DFT results

F-43m SiC(110) on F-43m GaN(110) by r2SCAN+rVV10 with dielectric-dependent hybrid r2SCAN band edges (remark: this method missed its lab check) => conduction-band offset (SiC minus GaN) -0.08 eV [lab value: the interface of SiC with GaN: conduction band offset = 0.62 eV (in size, on 6H-SiC, type-II)]